DFT results

## Hf2Ti2CN3 [P4mm]
BLYP results
E_form: -1.54 eV atom⁻¹

## Ti3Mo3RhCu [R3, no. 146]
PET-MAD-S 1.6 (machine-learned potential) results
remark: without LO-TO splitting
highest-frequency Γ mode without LO–TO splitting: 315 cm^-1

## NbCu2Zn3 [P4/mmm]
PET-OMat-S (machine-learned potential) results
Voigt–Reuss–Hill shear modulus: 47.67 GPa
E_VRH: 126.5 GPa
C11: 167.6 GPa
C12: 92.72 GPa
C13: 111.2 GPa
C33: 131.8 GPa

## Sr2ScAlO6 [Fm-3m, no. 225], on the lattice of Sr2TiAlO6
LDA results
N(E) within ~0.2 eV of EF: 0.780 states/eV per atom

## GaAl2BN4 [I-4, no. 82]
PBEsol results
average volume per atom: 9.4 Å3/atom

## Zr3PbO8 [P-43m, no. 215]
PBEsol results
theoretical E_gap: 2.43 eV

## MgPt5P [P4/mmm, no. 123]
vdW-DF-C09 results
average volume per atom: 15.2 Å3/atom

## NbCu2 [Immm, no. 71], on the lattice of NbNi2
PBEsol results
remark: without LO-TO splitting
highest-frequency Γ mode without LO–TO splitting: 279 cm^-1

## Cu4Hg2SiGeS8 [Pm, no. 6]
HSE06 results
lowest ω_opt(Γ) (< 0 if imaginary): 36.06 cm^-1

## PbHgSeTe [P-6m2]
HSE06 results
theoretical E_gap: 0.00 eV

## ErFe2Si2 [I4/mmm, no. 139]
PBEsol results
average volume per atom: 14.4 Å3/atom

## CoGaGe [P4/nmm]
PBEsol+DMFT results
maximum dynamically screened moment of a d shell in the paramagnetic state: 0.300 μB
maximum instantaneous local moment of a d shell: 1.379 μB
QP mass enhancement: 1.508